Computed values

Q: What does vdW-DF-cx give for InVP2Cl2 in P-6m2?
A: The enthalpy of formation is -0.55 eV atom⁻¹.

Q: What does LDA give for rhombohedral bismuth sodium titanate (NaBiTi2O6) in R3 (remark: doubtful: it includes the strain energy of another functional's geometry)?
A: The enthalpy of formation is -2.74 eV atom⁻¹.

Task: estimate the SevenNet-0 (machine-learned potential) result for monoclinic LiAgCuTe2 in C2/m (remark: doubtful: it relaxed to a cell whose proportions differ from the given one's by over 8%).
Answer: enthalpy of formation -0.18 eV atom⁻¹

Task: estimate the SevenNet-l3i5 (machine-learned potential) result for AlTaO4 in Pnc2.
Answer: enthalpy of formation -2.88 eV atom⁻¹

Task: estimate the PET-OMat-S (machine-learned potential) result for monoclinic ZrSSe in C2/m (remark: doubtful: it includes the strain energy of another functional's geometry).
Answer: enthalpy of formation -1.43 eV atom⁻¹

Task: estimate the SevenNet-0 (machine-learned potential) result for monoclinic Ge2BiSb3Te8 in Cm (remark: doubtful: it includes the strain energy of another functional's geometry).
Answer: enthalpy of formation -0.04 eV atom⁻¹

Q: What does PBE+D3(BJ) give for trigonal Cd2ZnBr6 in P-3m1?
A: The enthalpy of formation is -1.04 eV atom⁻¹.

Q: What does r2SCAN give for Ga2AlPAs2 in C2 (remark: doubtful: it includes the strain energy of another functional's geometry)?
A: The enthalpy of formation is -0.53 eV atom⁻¹.

Q: What does PBEsol give for monoclinic CdCu4O5 in Cm?
A: The enthalpy of formation is -0.56 eV atom⁻¹.

Task: estimate the MACE-MPA-0+D3(BJ) (machine-learned potential) result for SrAgPO4 in Cmcm.
Answer: enthalpy of formation -2.37 eV atom⁻¹

Q: What does MACE-MPA-0 (machine-learned potential) give for tetragonal YSc4GaN6 in P4mm?
A: The enthalpy of formation is -1.52 eV atom⁻¹.

Q: What does PBEsol give for monoclinic potassium hydrogen sulfide (KHS) in P21/m?
A: The enthalpy of formation is -0.80 eV atom⁻¹.
In experiments on KHS (R-3m), the formation enthalpy is -265.1 kJ/mol, or -0.91586 eV/atom (298 K).

Q: What does PBE+D3(BJ) give for trigonal SnPd2Te4Se2 in P3m1?
A: The enthalpy of formation is -0.25 eV atom⁻¹.

Q: What does PET-MAD-S 1.6 (machine-learned potential) give for trigonal AgCu2Sb in P3m1?
A: The enthalpy of formation is 0.17 eV atom⁻¹.

Task: estimate the PBE result for tetragonal La3Ge2N3O4 in I-4m2.
Answer: enthalpy of formation -1.77 eV atom⁻¹

Task: estimate the RPBE+D3 result for In2TeSe in R3m.
Answer: enthalpy of formation -0.45 eV atom⁻¹